Computed values

[HSE06 hybrid DFT] NaLiPdF6 in P42nm: calculated minimum direct energy gap = 4.34 eV, calculated band gap with SOC = 4.32 eV
[r2SCAN+rVV10] Cs3N3Os in P6_3/m: calculated minimum direct energy gap = 2.35 eV, calculated band gap with SOC = 2.33 eV
[HSE06 hybrid DFT] RbLi2TeCl in I4mm: calculated minimum direct energy gap = 3.23 eV, calculated band gap with SOC = 2.95 eV, calculated SOC-corrected minimum direct gap = 2.98 eV
[r2SCAN+rVV10] C14H4N4O2S2 in P2_1/c: calculated minimum direct energy gap = 1.59 eV
[HSE06 hybrid DFT] GeInSe in R-3m: calculated minimum direct energy gap = 0.75 eV, calculated band gap with SOC = 0.73 eV
[HSE06 hybrid DFT] Br6CuRhTl2 in Fm-3m: calculated minimum direct energy gap = 1.40 eV, calculated band gap with SOC = 0.96 eV, calculated SOC-corrected minimum direct gap = 1.29 eV
[HSE06 hybrid DFT] AsBr3Ca6P2 in C2/m: calculated minimum direct energy gap = 2.53 eV, calculated band gap with SOC = 2.20 eV
[HSE06 hybrid DFT] BrCl2MgRb in P4/mmm: calculated minimum direct energy gap = 5.47 eV, calculated band gap with SOC = 4.99 eV, calculated SOC-corrected minimum direct gap = 5.36 eV
[r2SCAN meta-GGA] Ba4GaNbO8 in P2_1/c: calculated minimum direct energy gap = 3.66 eV
[HSE06 hybrid DFT] HoI6Tl3 in C2 (remark: 4f levels left out): calculated minimum direct energy gap = 3.47 eV
[HSE06 hybrid DFT] DyN6Tm5 in C2/m (remark: 4f levels left out): calculated minimum direct energy gap = 1.50 eV
[HSE06 hybrid DFT] AsCl3P2Sr6 in C2/m: calculated minimum direct energy gap = 2.28 eV, calculated band gap with SOC = 2.06 eV
[GW (G0W0 from r2SCAN)] MgBeO2 in Pna21: calculated minimum direct energy gap = 8.09 eV, VBM quasiparticle weight Z = 0.81, renormalisation factor Z at the conduction-band minimum = 0.86
[HSE06 hybrid DFT] La6O12Os in R-3: calculated minimum direct energy gap = 1.52 eV
[GW (G0W0 from HSE06)] In5SnSb3Te in P1: calculated minimum direct energy gap = 0.29 eV, VBM quasiparticle weight Z = 0.75, renormalisation factor Z at the conduction-band minimum = 0.76
[r2SCAN meta-GGA] CaCuH4K in P2_1/m: calculated minimum direct energy gap = 2.97 eV
[r2SCAN+rVV10] Cl3FrYb in Pm-3m: calculated minimum direct energy gap = 0.81 eV, calculated band gap with SOC = 0.28 eV, calculated SOC-corrected minimum direct gap = 0.28 eV
[r2SCAN+rVV10] AsBr5Cs2 in I4mm: calculated minimum direct energy gap = 2.99 eV
[HSE06 hybrid DFT] CH2N4 in P1: calculated minimum direct energy gap = 6.98 eV, calculated band gap with SOC = 6.53 eV
[HSE06 hybrid DFT] Ca5S11Sn3 in P-1: calculated minimum direct energy gap = 3.05 eV, calculated band gap with SOC = 3.05 eV, calculated SOC-corrected minimum direct gap = 3.05 eV
[HSE06 hybrid DFT] La3O7Pt in Cmcm: calculated minimum direct energy gap = 0.55 eV
[HSE06 hybrid DFT] SmHoO2Se in P21/m (remark: 4f levels left out): calculated minimum direct energy gap = 3.78 eV
[HSE06 hybrid DFT] Br3Y in R-3: calculated minimum direct energy gap = 5.22 eV, calculated band gap with SOC = 4.83 eV, calculated SOC-corrected minimum direct gap = 5.14 eV
[HSE06 hybrid DFT] Br8CaPbSr2 in P2/m: calculated minimum direct energy gap = 4.84 eV, calculated band gap with SOC = 3.84 eV, calculated SOC-corrected minimum direct gap = 3.93 eV